Calculated properties

At the RPBE//rev-vdW-DF2 level, the reaction MoO2Br2* → MoOBr2* + O* on Mo(110) precovered with 8.0 O per nm² (1.12 nm² cell) (remark: the barrier may be far too high, as the path may not begin at the reactant's lowest pose; the saddle has no imaginary mode on a rigid slab; the layer rearranges into a higher form than its reference, and a lower one may exist) shows a reverse activation barrier from the separately adsorbed products of 0.67 eV, an energy of the transition state relative to the gas-phase reactant of -0.88 eV and an energy of the transition state less that on the clean surface, both relative to the gas of 2.09 eV. According to optB88-vdW//rev-vdW-DF2, the bond scission HCOOH(a) → CHOH(a) + O(a) on Ru(0001) with an ethylbenzene adlayer of 1.3 molecules/nm² (1.59 nm² cell, PhEt: ethylbenzene) (remark: the same calculation in rev-vdW-DF2 missed its lab check on clean surfaces' barriers; an adsorbed state may be short-lived) has a reverse activation barrier from the separately adsorbed products of 1.03 eV.